{"formula": "low-density a-InGaZnO₄ (ρ = 5.53 g/cm³)", "case": "O atom (bonded to 2 In and 1 Zn at 1.84 to 2.14 Å), no defects, quench #3", "xc": "HSE06 on r2SCAN geometries", "remark": "such values missed their lab check; a learned potential made the glass", "oxygen-17 quadrupolar coupling C_Q [MHz]": 5.22}